First-principles data

Calculations on Ga3AlP2Sb2 (space group P3m1) with PBEsol yield a density of states within about 0.2 eV of the Fermi level of 0.036 states/eV per atom, a shear modulus (Hill average) of 36.49 GPa, a Young's modulus (Hill average) of 92.13 GPa, an elastic constant C11 of 117.4 GPa, an elastic constant C12 of 43.30 GPa and an elastic constant C13 of 29.64 GPa. With PBEsol, we obtain for orthorhombic Cu₂Si (space group Cmcm) a Poisson's ratio (Hill average) of 0.306, a longitudinal speed of sound in a polycrystal of 5.876 km/s, a transverse speed of sound in a polycrystal of 3.105 km/s and an elastic Debye temperature of 453.7 K. Calculations on LaGaF6 (space group R-3) with SevenNet-l3i5 (machine-learned potential) (remark: doubtful) yield a bulk modulus of 84 GPa. Calculations on ZrPdGe (space group P63mc) with optB86b-vdW yield a density of states within about 0.2 eV of the Fermi level of 0.299 states/eV per atom.